When SrMnPF (space group P4/nmm) is calculated with r2SCAN shifted to the HSE06 gap, the calculated onset above band gap is 0.08 eV, the onset of direct absorption at 10 per μm is 2.55 eV, the direct absorption at 589 nm is 7.4 per μm and the efficiency of an ideal solar cell 0.5 μm thick by direct absorption is 21.8 %.

We ran r2SCAN meta-GGA on Ir5Ga2Si (space group Pbam) and found that its mean Bader charge (Ir) is -0.70 e, its mean Bader charge (Ga) is 0.95 e and its mean Bader charge (Si) is 1.59 e.

When LaAgPoS (space group R-3m) is calculated with r2SCAN+rVV10, the mean Bader charge (La) is 1.84 e, the mean Bader charge (Ag) is 0.13 e, the mean Bader charge (Po) is -0.70 e and the mean Bader charge (S) is -1.27 e.

We ran r2SCAN+rVV10 shifted to the HSE06 gap on KAgThS3 (space group Cmcm) and found that its refractive index at 589 nm (along a) is 2.53, its refractive index at 589 nm (along b) is 2.30 and its refractive index at 589 nm (along c) is 2.51.